CH₃C(CH₂)(CH₃)N(a) → CH₃C(CH₂)CH₃(a) + N(a) on the Mo(110) surface with a preadsorbed boron density of 23.2 atoms/nm², supercell area of 1.12 nm²
functional: rev-vdW-DF2
C-N bond length in the transition state (breaking bond): 2.45 Å
TS imaginary mode frequency with a frozen slab (absolute value): 96 cm-1
Bader charge on the adsorbate in the transition state (net): -1.84 e
zero-point energy correction to the forward activation energy: -0.11 eV

CH₃NCCH* → CH₃N* + CHC* on the Sc/Si-terminated ScSi(010) surface (lattice parameters c < a < b)
functional: rev-vdW-DF2
C-N bond length in the transition state (breaking bond): 2.18 Å
TS imaginary mode frequency with a frozen slab (absolute value): 217 cm-1
Bader charge on the adsorbate in the transition state (net): -2.63 e
zero-point energy correction to the forward activation energy: -0.11 eV

decomposition of surface-bound CH₃NH₂ to surface-bound CH₃ and NH₂ on aluminum-terminated NiAl(100)
functional: rev-vdW-DF2
C-N bond length in the transition state (breaking bond): 2.15 Å
TS imaginary mode frequency with a frozen slab (absolute value): 586 cm-1
Bader charge on the adsorbate in the transition state (net): -0.66 e
zero-point energy correction to the forward activation energy: -0.18 eV

CH₃N* dissociation to CH₃* and N* on Mo/Si-terminated t-MoSi₂(110)
functional: rev-vdW-DF2
C-N bond length in the transition state (breaking bond): 2.00 Å
TS imaginary mode frequency with a frozen slab (absolute value): 623 cm-1
Bader charge on the adsorbate in the transition state (net): -1.75 e
zero-point energy correction to the forward activation energy: -0.12 eV